Computed values

With EAM (force field), we obtain for Au1 Pd2 in I4/mmm an atomic volume of 15 Å^3/atom.
With HSE06, we obtain for I1 K2 O6 Y1 in Fm-3m (remark: without LO-TO splitting) a highest phonon wavenumber at q = 0 (without LO–TO splitting) of 816 cm-1.